Simulation summary

We ran rVV10 on WHfS2Se2 [#8] and found that its mean W-site bond distance (CN = 6) is 2.543 Å. We ran r2SCAN+rVV10 on PtW3S6Se2 [#12] and found that its mean W-site bond distance (CN = 6) is 2.482 Å. We ran r2SCAN+D3(BJ) on Mo3WSSe7 [#6] and found that its mean W-site bond distance (CN = 6) is 2.525 Å. When HfWSe4 [P2/m] is calculated with r2SCAN+rVV10, the mean W-site bond distance (CN = 6) is 2.569 Å. We ran rVV10 on WPtSe4 [#12] and found that its mean W-site bond distance (CN = 6) is 2.584 Å. When W3HfC2N2 [#12] is calculated with r2SCAN, the mean W-site bond distance (CN = 6) is 2.213 Å. When La8W2Te4SeS [C2/m] is calculated with r2SCAN, the mean W-site bond distance (CN = 6) is 2.982 Å. When W2ZrSeS5 [#8] is calculated with r2SCAN+rVV10, the mean W-site bond distance (CN = 6) is 2.461 Å. When PtWS2Se2 [#6] is calculated with rev-vdW-DF2, the mean W-site bond distance (CN = 6) is 2.496 Å. We ran rev-vdW-DF2 on Hf2WS4Se2 [Cm] and found that its mean W-site bond distance (CN = 6) is 2.480 Å. When TiZrWSe6 [#8] is calculated with r2SCAN+rVV10, the mean W-site bond distance (CN = 6) is 2.567 Å. We ran r2SCAN+rVV10 on SnWSSe3 [#8] and found that its mean W-site bond distance (CN = 6) is 2.515 Å.